Simulation summary

Task: estimate the r²SCAN result for the substitutional Rh-F pair (both on Cu sites) in Cu (copper) (space group Fm-3m, cubic) (108 sites, pair separation 2.97 Å, site-to-site distance 2.53 Å, zero shared host neighbours).
Answer: shortest fluorine-copper distance 2.18 angstrom and F off-site displacement 0.57 angstrom